DFT results

Formula	Case	Theory	Remark	Quadrupole coupling C_Q of ¹⁷O [MHz]
amorphous InGaZnO4 of low density (5.24 g/cm³)	O atom (bonded to 1 In, 1 Ga and 1 Zn; 2.56 Å from the defect) at an O vacancy holding one H (charge -1; as H on metal; the missing O was bonded to 1 In, 2 Ga and 1 Zn; nearest metals Zn at 1.6 Å, In at 2.0 Å, Ga at 2.3 Å, In at 3.2 Å and Ga at 3.4 Å)	LAK on r²SCAN geometries	such values missed their lab check; a learned potential made the glass; it may ionize in a larger cell; metals trap two of the electrons, and in HSE06 such forms are almost never as stable as charge +1; the sign means little, as η is near 1	-4.58